Simulation summary

Crystal & Symmetry & Case & Method & Remark & Result \\
\hline
(001)-oriented α-NaHg surface & - & d$_{slab}$ = 5.4 Å & LDA & - & average DOS within approximately ±0.2 eV of the Fermi level 0.413 states/eV per atom \\
(11-20)-oriented LuAuGe surface & P6$_3$mc & d$_{slab}$ = 8.9 Å & GGA-PBE & doubtful & average DOS within approximately ±0.2 eV of the Fermi level 0.273 states/eV per atom \\
palladium (Pd) & - & (311) thin film, ≈10-Å-thick layer & GGA-PBEsol & - & average DOS within approximately ±0.2 eV of the Fermi level 2.134 states/eV per atom \\
(010)-oriented beta-silver(I) telluride surface & - & d$_{slab}$ = 8.8 Å & revPBE & - & average DOS within approximately ±0.2 eV of the Fermi level 0.083 states/eV per atom \\
(110)-oriented CoFe surface & Pm-3m & d$_{slab}$ = 8.0 Å & LDA & - & average DOS within approximately ±0.2 eV of the Fermi level 0.750 states/eV per atom; DOS spin polarization near E$_F$ -53.53 %; maximum local spin moment 2.809 μB \\
elemental iron (Fe) & Fm-3m & (001) surface plane, d$_{slab}$ = 3.4 Å & r²SCAN & doubtful & average DOS within approximately ±0.2 eV of the Fermi level 2.253 states/eV per atom \\
rock-salt zirconium monocarbide & Fm-3m & - & GGA-PBE & - & average DOS within approximately ±0.2 eV of the Fermi level 0.153 states/eV per atom; Fermi-surface average of v$_F$ 5.624 10⁵ m/s \\
(110)-oriented CoPdNi surface & I4mm & d$_{slab}$ = 9.2 Å & GGA-PBE & - & average DOS within approximately ±0.2 eV of the Fermi level 1.215 states/eV per atom; DOS spin polarization near E$_F$ -77.55 %; maximum local spin moment 1.988 μB \\
titanium (Ti) & - & (10-10) thin film, roughly 14 Å in thickness, outermost Ti sites occupied by Ta & GGA-PBEsol & - & average DOS within approximately ±0.2 eV of the Fermi level 1.238 states/eV per atom; maximum local spin moment 0.009 μB \\
(110)-oriented PtNiAl$_2$ surface & P4/mmm & d$_{slab}$ = 6.3 Å & revPBE & - & average DOS within approximately ±0.2 eV of the Fermi level 0.470 states/eV per atom \\
(100)-oriented Li$_2$BaGa$_2$ surface & I4/mmm & d$_{slab}$ = 9.9 Å & rSCAN & - & average DOS within approximately ±0.2 eV of the Fermi level 0.406 states/eV per atom \\
(11-20)-oriented hcp aluminium surface & P6$_3$/mmc & d$_{slab}$ = 15.8 Å & GGA-PBEsol & - & average DOS within approximately ±0.2 eV of the Fermi level 0.442 states/eV per atom \\
niobium(IV) carbide (NbC) & P6$_3$/mmc & (10-10) surface plane, d$_{slab}$ = 10.8 Å & GGA-PBE & - & average DOS within approximately ±0.2 eV of the Fermi level 0.502 states/eV per atom \\
MoReS3Se & Pm & sheet, 3 layers & rev-vdW-DF2 & - & average DOS within approximately ±0.2 eV of the Fermi level 0.531 states/eV per atom \\
Fe$_3$Ni$_2$ & - & (001) thin film, ~13 Å slab cut parallel to the {100} planes of the tetragonal parent structure & GGA-PBE & - & average DOS within approximately ±0.2 eV of the Fermi level 0.921 states/eV per atom; DOS spin polarization near E$_F$ -51.20 %; maximum local spin moment 2.604 μB \\
TiAu4 & I4/m & (110) surface, 4.5 Å film & WC & - & average DOS within approximately ±0.2 eV of the Fermi level 0.756 states/eV per atom \\
(0001)-oriented 4H-elemental silver surface & - & d$_{slab}$ = 7.0 Å & GGA-PBEsol & doubtful & average DOS within approximately ±0.2 eV of the Fermi level 0.308 states/eV per atom \\
(110)-oriented D03 Fe$_3$Ga surface & Fm-3m & d$_{slab}$ = 4.0 Å & GGA-PBE & - & average DOS within approximately ±0.2 eV of the Fermi level 0.954 states/eV per atom; DOS spin polarization near E$_F$ -50.15 %; maximum local spin moment 2.850 μB \\
Hf2CN & P4/mmm & - & GGA-PBE & - & average DOS within approximately ±0.2 eV of the Fermi level 0.220 states/eV per atom; Fermi-surface average of v$_F$ 8.964 10⁵ m/s \\
(010)-oriented ordered NiGe$_{0.5}$Si$_{0.5}$ surface & Pmc2$_1$ & d$_{slab}$ = 16.9 Å & GGA-PBEsol & - & average DOS within approximately ±0.2 eV of the Fermi level 0.427 states/eV per atom \\
(110)-oriented rock-salt yttrium monoantimonide surface & Fm-3m & d$_{slab}$ = 13.0 Å & r²SCAN & - & average DOS within approximately ±0.2 eV of the Fermi level 0.212 states/eV per atom \\
AgCuAl & C2/m & (100) surface, 19.7 Å film & GGA-PBEsol & - & average DOS within approximately ±0.2 eV of the Fermi level 0.308 states/eV per atom \\
(100)-oriented ZrCuSiP surface & P4/nmm & d$_{slab}$ = 5.3 Å & LDA & - & average DOS within approximately ±0.2 eV of the Fermi level 0.686 states/eV per atom \\
fcc copper & - & - & r²SCAN & - & average DOS within approximately ±0.2 eV of the Fermi level 0.283 states/eV per atom; Fermi-surface average of v$_F$ 11.52 10⁵ m/s \\
(11-20)-oriented CoNiGe$_2$Si$_2$ surface & R3m & d$_{slab}$ = 5.8 Å & GGA-PBE & - & average DOS within approximately ±0.2 eV of the Fermi level 0.659 states/eV per atom \\
(110)-oriented rock-salt tantalum monocarbide surface & - & d$_{slab}$ = 6.3 Å & GGA-PBEsol & - & average DOS within approximately ±0.2 eV of the Fermi level 0.353 states/eV per atom \\
(001)-oriented HfSnSe$_4$ surface & I4$_1$/a & d$_{slab}$ = 13.7 Å & LDA & - & average DOS within approximately ±0.2 eV of the Fermi level 0.256 states/eV per atom \\
(010)-oriented RhCo$_2$ surface & Immm & d$_{slab}$ = 3.6 Å & GGA-PBE & - & average DOS within approximately ±0.2 eV of the Fermi level 1.267 states/eV per atom; DOS spin polarization near E$_F$ -53.63 %; maximum local spin moment 1.929 μB \\
WMoGeSi$_3$ & Amm2 & - & SCAN & - & average DOS within approximately ±0.2 eV of the Fermi level 0.072 states/eV per atom \\
AlB2-type ScB2 & P6/mmm & - & BLYP & - & average DOS within approximately ±0.2 eV of the Fermi level 0.301 states/eV per atom; Fermi-surface average of v$_F$ 5.839 10⁵ m/s \\
(010)-oriented PdNiGeSi surface & P2$_1$/m & d$_{slab}$ = 6.9 Å & GGA-PBEsol & - & average DOS within approximately ±0.2 eV of the Fermi level 0.475 states/eV per atom \\
(11-20)-oriented ζ-Nb$_4$C$_3$ surface & - & d$_{slab}$ = 4.7 Å & GGA-PBE & - & average DOS within approximately ±0.2 eV of the Fermi level 0.786 states/eV per atom \\